First-principles data

| compound | symmetry | system | method | result |
|---|---|---|---|---|
| CaPd4Si2 | P42/mnm | (211) surface | r2SCAN meta-GGA | surface energy 1.29 J/m² |
| trigonal CsFe3O6Tl2 | P321 | - | HSE06 hybrid DFT | calculated least direct gap 3.56 eV |
| hexagonal HgO3Zn2 | P-62m | - | r²SCAN+rVV10 | magnetic moment 0.00 μB per atom |
| trigonal IrTiZn | P-3m1 | - | r2SCAN meta-GGA | bulk modulus 193 GPa |